Simulation summary

formula  symmetry  method  ε1 at 633 nm  imaginary relative permittivity (2nk) at 633 nm
Mo₅Pt₄  I4/mmm  r2SCAN  -6.6  33
CuAu₂Zn₆  Immm  r2SCAN  -22  13
Zr₅CN₄  R-3m  r2SCAN  -9.2  1.6
Gd₃In  Pm-3m  r2SCAN  -5.9  17
Ac₄Ir₂S  R-3m  r²SCAN+rVV10  -1.9  11
TiTaAlC  P-6m2  r2SCAN  3.3  15
Y₅SnSe₄  I4/m  r²SCAN+rVV10  3.7  5.1
BaCoSi₂  Pmmn  r2SCAN  -1.8  13
KTiS₂  R-3m  r2SCAN  5.7  0.41
Sr₂Rh₃CuGa₄  P-4m2  r2SCAN  -7.8  14
NdNiSi₂  Cmcm  r2SCAN  2.9  18
Ti₂NbTe  P4/mmm  r2SCAN  1.9  19
Pd₈SiP₂  C2/m  r2SCAN  -1.6  20
Ni4GaAl3  R3  r2SCAN  6.5  14
Cu3MnS4  I-42m  r2SCAN  2.4  0.91
Rb₂TaPo₃O₁₂  R-3m  r2SCAN  4.5  2.5
ordered Mg₁.₅Zn₄.₅Ag  Immm  r2SCAN  -24  22
Pd6Cu5Bi  Cmmm  r2SCAN  -6.8  19
Ti₄CN₂  Cmcm  r2SCAN  -2.8  19
PtAgZn₄  C2/m  r2SCAN  -11  15
Ti6PtSe2  P-62m  r2SCAN  -5.2  27
Ag₆Zn₆In  P6/mmm  r2SCAN  -25  21
Y₂Ir₃Ge₄  Cmce  r2SCAN  3.0  15
Sc₄Pt₃  R-3m  r2SCAN  -5.9  14